DFT results

Within SCAN, InAl$_5$As$_4$P$_2$ in P3m1 is found to have a calculated energy gap of 1.80 eV.
Within hybrid DFT (HSE06), TaNb3Mo3Al in R3 is found to have a calculated energy gap of 0.00 eV.
Within GW (G0W0@HSE06), SnWO$_5$ in C2 is found to have a calculated energy gap of 4.37 eV.
Within HISS, Y$_2$Al$_3$ in Cmcm (fixed Y$_2$Ga$_3$ cell) is found to have a calculated energy gap of 0.00 eV.